First-principles data

crystal & space group & system & method & remark & result \\
\hline
the gas-phase oxidative addition RhH(CO)3 + N2H4 → RhH(NH2)2(CO)3 & - & - & PBE0-D3(BJ)//ωB97X-D3(BJ) & the same calculation in ωB97M-V missed its lab check on activation energies; spin-contaminated & activation enthalpy at 298 K relative to the separated reactants on the singlet surface 224.2 kJ/mol \\
monoclinic hafnium oxide & - & S–Ba complex (SO–BaHf), charge -1, spin 1/2, on the O site with 3 Hf at a mean 2.08 Å, about C1 symmetry, nucleus: Ba with 6 O at 2.36 to 2.61 Å and 1 S at 2.97 Å, part of the defect, 2.97 Å from the atom with the most spin & DD-PBE0 on HSE06 geometries & this charge is never the stable one & quadrupole coupling constant eQV_zz/h of ¹³⁷Ba 106 MHz; site spin magnetisation (Voronoi-cell integration) 0.025 electrons \\
polar orthorhombic (Pca21) Hf0.5Zr0.5O2 with Se on 1.56% of the anion sites & - & stress-free, one quasi-random Hf16Zr16O63Se cell, uniform polarization reversal with oxygen crossing the cation planes, through Pbcm & r2SCAN+rVV10 & - & mean distance moved by the anions relative to the cations 0.682 Å; effective charge of an anion over its travel -2.04 e \\
solid CdF2 & Fm-3m & etch reaction CdF2(s) + HCOOH(g) → CdF(HCOO)(g) + HF(g) & HSE06-D3(BJ)//r2SCAN+rVV10 & only r2SCAN+rVV10 has a lab check's verdict & overall reaction energy per atom removed 2.61 eV \\